Task: estimate the PBE+D3(BJ) result for orthorhombic SiO₂ (Ibam, no. 72) (at 8 GPa).
Answer: lattice parameter a 4.653 Å, b-axis length 5.800 Å, c 4.681 Å, theoretical density 3.160 g/cm³, mean distance to the closest neighbouring atom 1.661 Å and O-site bond length averaged over the 2 nearest neighbours 1.661 Å
As measured, SiO2 (phase not stated) at ambient pressure has a density of 2.65 g/cm³ (crystalline).

Task: estimate the PBE result for HfVO4 (Pc).
Answer: lattice parameter a 4.915 Å, b-axis length 4.933 Å, c 5.354 Å, theoretical density 7.552 g/cm³, mean distance to the closest neighbouring atom 1.911 Å and ∠(a, c) of the conventional cell 96.26 °